{"compound": "otherwise clean Si(001)-2×1 with a top layer of Ge", "system": "band of the Ge-H stretch of GeH bonded to Ge and two Si (one mode per cell) at the reacting site after the step SiH2* → SiH* + H* (bridging neighbouring atoms of two dimers in one row (Ge and Ge)), 2.4 nm² cell", "method": "rev-vdW-DF2", "remark": "the product may have lower forms", "average length of the stretching bonds [Å]": 1.557}
{"compound": "bare Mo(110)", "system": "band of the symmetric C-H stretch of CH3 bonded to three Mo (one mode per cell) at the reacting site before the step Me* + H* → CH4 (earlier: CH4 dissociates at a bond to H), 1.1 nm² cell", "method": "PBEsol", "average length of the stretching bonds [Å]": 1.136}
{"compound": "Q³ α-cristobalite SiO2(101) surface (4.9 SiOH nm⁻²)", "system": "band of the symmetric Si-O stretch of O bonded to two Si (mixed with the Si-C stretch of CH2 bonded to C and Si; skeletal bend at Si bonded to C and three O; one mode per cell) at the reacting site after the step O-H* + Si(nPr)(OMe)3 → O-Si(nPr)(OMe)2* + MeOH, 1.6 nm² cell", "method": "rev-vdW-DF2", "remark": "the product may have lower forms", "average length of the stretching bonds [Å]": 1.629}
{"compound": "β-Si3N4(0001) with 6.0 NH2 and 6.0 NH per nm²", "system": "band of the C-C stretch of CH2 bonded to C and Si (mixed with the C-C stretch of CH3 bonded to C; rock of CH3 bonded to C; the lower in wavenumber of 2 such; one mode per cell) at the reacting site after the step N-H* + Si(nPr)(OMe)3 → N-Si(nPr)(OMe)2* + MeOH, 1.5 nm² cell", "method": "rev-vdW-DF2", "remark": "the product may have lower forms", "average length of the stretching bonds [Å]": 1.535}
{"compound": "bare Ir(111)", "system": "band of the antisymmetric C-H stretch of CH3 bonded to N (2 modes per cell) at the reacting site before the step SiMe3* → SiMe2* + Me* (earlier: SiMe3(NMe2) dissociates at its bond to NMe2), 1.0 nm² cell", "method": "PBEsol", "average length of the stretching bonds [Å]": 1.106}
{"compound": "a-InGaZnO4 (6.9 OH/nm²)", "system": "band of the O-H stretch of OH bonded to two Zn (one mode per cell) at the reacting site before the step O-H* + MoO2Cl2 → O-MoO2Cl* + HCl, 1.2 nm² cell", "method": "rev-vdW-DF2", "remark": "one small patch, and a learned potential made the glass", "average length of the stretching bonds [Å]": 0.982}
{"compound": "a-Al2O3 (7.2 OH/nm²)", "system": "band of the O-H stretch of hydrogen-bonded OH bonded to two Al (the lower in wavenumber of 2 such; one mode per cell) at the reacting site before the step O-H* + HfCl4 → O-HfCl3* + HCl, 1.1 nm² cell", "method": "r2SCAN+rVV10", "remark": "one small patch, and a learned potential made the glass; other bonds also changed, which the equation doesn't show", "average length of the stretching bonds [Å]": 0.981, "bond-parallel Cartesian force constant k∥ between the two bonded atoms [eV/Å²]": 41.0, "H-bond length d(H···O) [Å]": 1.88}
{"compound": "Ru(0001), with a quarter layer of O in hcp hollows (2×2)", "system": "band of the Si-O stretch of O bonded to three Ru and Si (mixed with the symmetric Ru-O stretch of O bonded to three Ru and Si; one mode per cell) at the reacting site after the step SiMe3(NMe2) → SiMe3* + NMe2*, 1.0 nm² cell", "method": "rev-vdW-DF2", "remark": "the product may have lower forms", "average length of the stretching bonds [Å]": 1.698}
{"compound": "hydroxylated m-HfO2(-111) (2.3 terminal OH and 2.3 μ-OH per nm²)", "system": "band of the antisymmetric N-C stretch of CH3 bonded to N (one mode per cell) at the reacting site after the step O-H* + SiMe2(NMe2)2 → O-SiMe2(NMe2)* + HNMe2, 1.3 nm² cell", "method": "rev-vdW-DF2", "remark": "the product may have lower forms", "average length of the stretching bonds [Å]": 1.491}